DFT results

| compound | space group | case | theory | remark | result |
|---|---|---|---|---|---|
| VCr8 | I4/mmm | - | r2SCAN+DMFT at 600 K with a fixed double counting, paramagnetic, with an assumed rate for phonons | with mostly assumed scattering | DMFT resistivity at 600 K 23 μΩ·cm; thermopower at 600 K from DMFT 7.2 μV K⁻¹ |
| monoclinic CaCu2Sn2 | C2/m | - | r2SCAN+rVV10 | - | ΔEf -0.36 eV/atom |
| rhombohedral AlSiS | R-3m | - | Boltzmann equation in r2SCAN+D4 | - | off-diagonal share of the lattice thermal conductivity at 300 K from r2SCAN Boltzmann transport 0.31 %; average lattice thermal conductivity at 300 K from the Boltzmann transport equation with r2SCAN 30.04 W/mK; mode-averaged phonon linewidth normalized by frequency at 300 K in r2SCAN with van der Waals corrections 0.5 %; smallest eigenvalue of the κL tensor at 300 K (r2SCAN-BTE) 3.13 W/mK; ratio of the largest to the smallest principal lattice thermal conductivity at 300 K in r2SCAN with van der Waals interactions 13.9 |
| hexagonal RbLa3Se4 | P63/mmc | - | r2SCAN+rVV10 | - | volume per atom 30.8 Å^3/atom |
| orthorhombic GdV2O4 | Pnma | - | hybrid DFT (HSE06) | - | calculated min. direct gap 1.66 eV; mass per unit volume 6.96 g/cm3; energy relative to the most stable decomposition products 56 meV atom⁻¹ |
| monoclinic TiMo2C2 | C2/c | - | r2SCAN, from the Fermi surface | - | average unscreened plasma frequency 3.72 eV |
| PbLa2S4 | I-42d | (100) surface | r2SCAN+rVV10 | - | ionization potential 5.03 eV |
| Dy2Fe14Al3 | R3m | double counting: fixed, bands: r2scan, kelvin: 600 | r2SCAN+DMFT at 600 K with a fixed double counting, paramagnetic, with an assumed rate for phonons | - | DMFT resistivity at 600 K 145 μΩ·cm |